Q: What does DFT-r2SCAN give for Cd$_5$SeS$_4$ in R3m, #160?
A: The total magnetic moment per atom is 0.0 μB per atom.

Task: estimate the r2SCAN+rVV10 result for Ag2CuAsO4 in P1.
Answer: total magnetic moment per atom 0.0 μB per atom

Task: estimate the DFT-HSE06 result for Sr3Ag2O5 in Immm.
Answer: total magnetic moment per atom 0.0 μB per atom

Task: estimate the DFT-PBEsol result for Al$_2$InN$_3$ in Cmc2$_1$, #36.
Answer: total magnetic moment per atom 0.0 μB per atom

Task: estimate the DFT-r2SCAN result for LaAgF4 in P-6.
Answer: total magnetic moment per atom 0.0 μB per atom

Q: What does DFT-r2SCAN give for SnPd$_2$Ba in Pmmn, #59?
A: The total magnetic moment per atom is 0.0 μB per atom.

Q: What does r2SCAN+rVV10 give for Pd$_2$SbPo in P-6m2, #187?
A: The total magnetic moment per atom is 0.0 μB per atom.

Q: What does r2SCAN+rVV10 give for RbLuZnSe3 in Cmcm?
A: The total magnetic moment per atom is 0.0 μB per atom.